Computed values

DFT (PBEsol) run on wurtzite ZnO co-doped with Li (16.7% of cation sites) and Al (16.7% of cation sites), stress-free, one quasi-random Zn32Li8Al8O48 cell, single domain (remark: the same calculation in r2SCAN+rVV10 missed its lab check) finished: piezoelectric strain coefficient d33 = 12.8 pm/V, piezoelectric strain coefficient d31 = -5.9 pm/V, piezoelectric strain coefficient d15 = -12.0 pm/V, clamped-film piezoelectric coefficient d33,f along c = 7.15 pm/V
DFT (PBEsol) run on wz-GaN with Hf and compensating vacancies on 6.25% and 2.08% of the cation lattice sites, respectively, stress-free, one quasi-random Ga44Hf3N48 cell, single domain (remark: the same calculation in r2SCAN+rVV10 missed its lab check) finished: piezoelectric strain coefficient d33 = 3.6 pm/V, piezoelectric strain coefficient d31 = -1.7 pm/V, piezoelectric strain coefficient d15 = -3.5 pm/V, clamped-film piezoelectric coefficient d33,f along c = 2.67 pm/V
HSE06 hybrid DFT run on wurtzite-type GaN with gadolinium substituted on 4.17% of the cation sites, stress-free, one quasi-random Ga46Gd2N48 cell, single domain (remark: the same calculation in r2SCAN+rVV10 missed its lab check) finished: piezoelectric strain coefficient d33 = 3.2 pm/V, piezoelectric strain coefficient d31 = -1.6 pm/V, piezoelectric strain coefficient d15 = -3.3 pm/V, clamped-film piezoelectric coefficient d33,f along c = 2.34 pm/V
DFT-LDA run on wurtzite AlN with B on 16.7% of the cation sites and Lu on 16.7% of the cation sites, stress-free, one quasi-random Al32B8Lu8N48 cell, single domain (remark: the same calculation in r2SCAN+rVV10 missed its lab check) finished: piezoelectric strain coefficient d33 = 11.7 pm/V, piezoelectric strain coefficient d31 = -4.6 pm/V, piezoelectric strain coefficient d15 = -2.5 pm/V, clamped-film piezoelectric coefficient d33,f along c = 7.70 pm/V
DFT (PBEsol) run on wurtzite AlN co-doped with Be (12.5% of cation sites) and Sn (12.5% of cation sites), stress-free, one quasi-random Al36Be6Sn6N48 cell, single domain (remark: the same calculation in r2SCAN+rVV10 missed its lab check) finished: piezoelectric strain coefficient d33 = 6.9 pm/V, piezoelectric strain coefficient d31 = -2.9 pm/V, piezoelectric strain coefficient d15 = -3.5 pm/V, clamped-film piezoelectric coefficient d33,f along c = 5.01 pm/V
DFT (PBEsol) run on polar orthorhombic (Pca21) ZrO2 with B on 6.25% of the cation sites and compensating vacancies on 1.56% of the O sites, stress-free, one quasi-random Zr30B2O63 cell, single domain, axis 1 the long one and 3 along the polarization as counted from fluorite (remark: not checked against measurements) finished: piezoelectric strain coefficient d33 = -0.1 pm/V, piezoelectric strain coefficient d31 = -1.4 pm/V, piezoelectric strain coefficient d32 = -3.2 pm/V, piezoelectric strain coefficient d15 = -2.1 pm/V, piezoelectric strain coefficient d24 = 10.2 pm/V, clamped-film piezoelectric coefficient d33,f along c = -1.82 pm/V
HSE06 hybrid DFT run on wurtzite-type GaN with scandium substituted on 20.8% of the cation sites, stress-free, one quasi-random Ga38Sc10N48 cell, single domain (remark: the same calculation in r2SCAN+rVV10 missed its lab check) finished: piezoelectric strain coefficient d33 = 6.4 pm/V, piezoelectric strain coefficient d31 = -2.7 pm/V, piezoelectric strain coefficient d15 = -3.2 pm/V, clamped-film piezoelectric coefficient d33,f along c = 4.30 pm/V
DFT-LDA run on Te-doped polar orthorhombic ZrO2 (Pca2₁) with Te on 12.5% of cation sites, stress-free, one quasi-random Zr28Te4O64 cell, single domain, axis 1 the long one and 3 along the polarization as counted from fluorite (remark: not checked against measurements) finished: piezoelectric strain coefficient d33 = -1.7 pm/V, piezoelectric strain coefficient d31 = -1.9 pm/V, piezoelectric strain coefficient d32 = -2.1 pm/V, piezoelectric strain coefficient d15 = -3.6 pm/V, piezoelectric strain coefficient d24 = 7.7 pm/V, clamped-film piezoelectric coefficient d33,f along c = -3.19 pm/V
DFT (PBEsol) run on polar orthorhombic (Pca21) Hf0.5Zr0.5O2 with Y on 12.5% of the cation sites, Ti on 6.25% of the cation sites and compensating vacancies on 3.12% of the O sites, stress-free, one quasi-random Hf13Zr13Y4Ti2O62 cell, single domain, axis 1 the long one and 3 along the polarization as counted from fluorite (remark: not checked against measurements; the polar phase is strongly distorted) finished: piezoelectric strain coefficient d33 = -1.1 pm/V, piezoelectric strain coefficient d31 = -0.6 pm/V, piezoelectric strain coefficient d32 = -1.0 pm/V, piezoelectric strain coefficient d15 = 0.3 pm/V, piezoelectric strain coefficient d24 = 11.5 pm/V, clamped-film piezoelectric coefficient d33,f along c = -1.68 pm/V
r2SCAN meta-GGA run on polar orthorhombic (Pca21) HfO2 with La on 6.25% of the cation sites, compensating vacancies on 1.56% of the O sites and uncompensated vacancies on 1.56% of the O sites, stress-free, one quasi-random Hf30La2O62 cell, single domain, axis 1 the long one and 3 along the polarization as counted from fluorite (remark: not checked against measurements) finished: piezoelectric strain coefficient d33 = -2.1 pm/V, piezoelectric strain coefficient d31 = -4.1 pm/V, piezoelectric strain coefficient d32 = -2.2 pm/V, piezoelectric strain coefficient d15 = -4.5 pm/V, piezoelectric strain coefficient d24 = 5.9 pm/V, clamped-film piezoelectric coefficient d33,f along c = -3.93 pm/V
r2SCAN+rVV10 run on wurtzite-type AlN with lanthanum substituted on 33.3% of the cation sites, stress-free, one quasi-random Al32La16N48 cell, single domain (remark: this method missed its lab check) finished: piezoelectric strain coefficient d33 = 9.6 pm/V, piezoelectric strain coefficient d31 = -5.7 pm/V, piezoelectric strain coefficient d15 = -18.8 pm/V, clamped-film piezoelectric coefficient d33,f along c = 4.81 pm/V
r2SCAN meta-GGA run on polar orthorhombic (Pca21) ZrO2 with K on 6.25% of the cation sites and compensating vacancies on 4.69% of the O sites, stress-free, one quasi-random Zr30K2O61 cell, single domain, axis 1 the long one and 3 along the polarization as counted from fluorite (remark: not checked against measurements; a more distorted form of the stress-free polar phase is lower) finished: piezoelectric strain coefficient d33 = -1.0 pm/V, piezoelectric strain coefficient d31 = -2.4 pm/V, piezoelectric strain coefficient d32 = -4.7 pm/V, piezoelectric strain coefficient d15 = -3.6 pm/V, piezoelectric strain coefficient d24 = 6.7 pm/V, clamped-film piezoelectric coefficient d33,f along c = -3.36 pm/V